DFT results

ωB97M-V/SMD//B3LYP-D4 gives the first-formed intermediate in the aqueous reaction of H3PO4 with the SiCN model cluster Si(NH2)3-N(CH3)SiH3 that cleaves the silicon–nitrogen bond (3 further explicit waters, etchant at 1 mol/L, associative path; at this point: adduct) a Si-N Wiberg bond order (bond to the leaving group) of 0.73, an intrinsic atomic orbital charge on the central Si of 1.74 e, an intrinsic atomic orbital charge on the leaving N of -1.02 e and a Si-O Wiberg bond order (new bond) of 0.67.

HSE06 predicts that a complex of an oxygen monovacancy and hydrogen in an interstitial position in baddeleyite (ZrO2) (ground-state configuration in each charge state) (remark: not checked against measurements) has a change in formation energy at a hydrostatic volume change of -1.5% (charge -1, Fermi level at the valence band top) of 26 meV, a change in formation energy at a hydrostatic volume change of +1.5% (charge -1, Fermi level at the valence band top) of -8 meV, a change in formation energy at -2% biaxial strain in the (001) plane (charge -1, Fermi level at the valence band top) of 197 meV, a change in formation energy at +2% biaxial strain in the (001) plane (charge -1, Fermi level at the valence band top) of -158 meV, a change in formation energy at -1% strain under uniaxial stress along [100] (charge -1, Fermi level at the valence band top) of 72 meV and a change in formation energy at +1% strain under uniaxial stress along [100] (charge -1, Fermi level at the valence band top) of -71 meV.